DFT results

B2GP-PLYP-D3(BJ)//ωB97X-D3(BJ) predicts that gaseous SiH(OH) (name: hydrido(hydroxo)silicon) (remark: not checked against measurements) has an IP_vert of 8.97 eV, an adiabatic ionization potential of 8.59 eV, a vertical electron affinity of 0.14 eV, an adiabatic electron affinity E<sub>ea</sub> of 0.28 eV and a vertical photodetachment energy of the anion of 0.35 eV. transition-state theory on optB88-vdW//r2SCAN+rVV10 gives the reaction MoOCl4 → MoOCl3* + Cl* on pristine W(110) (1.13 nm² cell, gas at 10 Pa) (remark: r2SCAN+rVV10 missed its lab check on sticking probabilities; an upper limit; no saddle was found) a log10 of the reactive sticking coefficient at 250 °C of 0.0. HSE06 (relaxed in HSE06) predicts that N on O's site in amorphous In-Ga oxide (In:Ga = 3:1) (at an O site originally bonded to Ga at 1.97 Å, In at 2.12 Å, In at 2.19 Å, In at 2.32 Å) (remark: a learned potential made the glass; not checked against measurements, and a related check on crystals missed; the RPA puts such levels lower in energy; one site in one model) has a (+/−) level's depth below the conduction band minimum of 0.34 eV. HSE06 ΔSCF on r2SCAN geometries gives an In atom (with a share of the trapped electrons; neighbours O at 2.16, 2.28, 2.31 and 2.38 Å; nearest metal In at 2.89 Å; 5.52 Å from the defect) at interstitial H (charge -1; as a hydroxyl; nearest metals Ga at 2.3 Å, Zn at 2.5 Å, Ga at 2.6 Å, In at 2.8 Å and In at 2.8 Å) in amorphous mixed oxide of indium, gallium and zinc in the atomic proportions 3:2:1 (remark: not checked against measurements; a learned potential made the glass; metals trap two of the electrons, and in HSE06 such forms are almost never as stable as charge +1; includes a lasting rearrangement of the glass; without the cell's charged background, about 0.2 eV higher per unit of positive charge) an In 3d chemical shift in binding energy, referenced to the average of all In sites in the defect-free film of -0.05 eV. LDA predicts that a parallel bilayer of InSe in AbbA AbbA stacking (under a vertical pressure of 0.5 GPa, sites lettered from the bottom, anions in capitals) (remark: not checked against measurements) has an energy (enthalpy) relative to AbbA BccB stacking of 115.89 meV per unit cell and a distance from the top atomic plane of the lower layer to the bottom atomic plane of the upper layer of 3.588 Å. LDA predicts that (Ca, W)-codoped t-Hf<sub>0.5</sub>Zr<sub>0.5</sub>O<sub>2</sub> (P42/nmc) with dopants on 6.25% and 6.25% of cation sites, respectively (stress-free, one quasi-random Hf14Zr14Ca2W2O64 cell) (remark: not checked against measurements; the tetragonal cell is distorted, and is tetragonal only on average) has a smallest pseudocubic lattice constant of 5.035 Å, a median of the three pseudocubic lattice parameters of 5.060 Å and a longest pseudocubic axis of 5.118 Å. CCSD(T)//ωB97X-D3(BJ) predicts that the gas-phase silylation TaF5 + SiHCl3 → Ta(SiCl3)F4 + HF (remark: not checked against measurements) has a molar reaction enthalpy Δ<sub>r</sub>H at T = 298 K of 180.1 kJ/mol. PBEsol + dilute-defect thermodynamics with r2SCAN vibrations predicts that a Zr-on-Al antisite defect in tetragonal Al<sub>3</sub>Zr (zirconium trialuminide) [I4/mmm] (site of multiplicity 4 and symmetry 4mm, D023 structure) (remark: not checked against measurements) has a log10 c<sub>eq</sub> (per lattice site) at 400 °C, stoichiometric composition of -11.6, a log₁₀ of the thermal-equilibrium defect concentration per lattice site at 400 °C for an 0.2 at.% Al excess of -21.7 and a log₁₀ of the thermal-equilibrium defect concentration per lattice site at 400 °C for an 0.2 at.% Zr excess of -2.7. r2SCAN predicts that As on Ge's site next to interstitial H in rutile GeO2 [P42/mnm] (in its lowest form at each charge) (remark: not checked against measurements) has a relaxation volume in charge state 0 of 13.0 Å^3, a formation energy sensitivity to equibiaxial tensile strain in the (001) plane for the defect with charge 0, ∂E<sub>form</sub>/∂ε of -221 meV/%, a rate of change of the formation energy with uniaxial-stress tensile strain along [100], q = 0, lowest value over orientations of -95 meV/% and a maximum ∂E<sub>form</sub>/∂ε over orientations, uniaxial tension along [100] with lateral relaxation, charge state 0 of -22 meV/%. RPBE//rev-vdW-DF2 predicts that the elementary step HCl* → Cl* + H* on the Si-terminated (111) surface of C54-TiSi<sub>2</sub> has an activation barrier relative to the adsorbed reactant of 0.22 eV and an apparent activation energy relative to the gas-phase reactant of 0.24 eV. r2SCAN+rVV10//rev-vdW-DF2 gives CHCO(a) → CHC(a) + O(a) on the Ni(111) facet (remark: not checked against measurements) a reaction energy for separately adsorbed reactants and products of -0.19 eV. RPBE//r2SCAN+rVV10 predicts that the reaction Al(CH3)3(g) → Al(CH3)2* + CH3* (dissociative adsorption; Al(CH3)2 goes to the N atom and CH3 to the Ga atom) at two bonded surface atoms (bare Ga and bare N) on bare GaN(10-10) surface (1.32 nm² cell) (remark: not checked against measurements) has a reaction energy ΔE, separated reactants → product of -1.53 eV.